The reaction O-H* + CoCp(CO)2 → O-Co(CO)2* + CpH (CoCp(CO)2 = dicarbonyl(cyclopentadienyl)cobalt) on amorphous SiO2 with 4.1 OH per nm² (1.45 nm² cell) was studied in HSE06-D3(BJ)//r2SCAN+rVV10 (remark: r2SCAN+rVV10 missed its lab check on barriers; a lower path may exist; one patch of a glass that a learned potential made; other bonds change too; the slab has a lower form), where its energy barrier with respect to the adsorbed state equals 1.99 eV and its ΔE_TS (vs. separated reactants) equals 1.05 eV.

Within HSE06-D3(BJ)//r2SCAN+rVV10, the reaction H2O(g) → OH* + H* (dissociative adsorption) at the two atoms of one dimer (bare Si and bare Si) on clean Si(001) 2×1 (in-plane supercell area 2.36 nm²) (remark: r2SCAN+rVV10 missed its lab check on barriers) is found to have an activation energy with respect to the adsorbed reactant of 0.46 eV, a relative energy of the transition state (zero = separated reactants) of -0.43 eV and a reverse activation energy of 2.09 eV.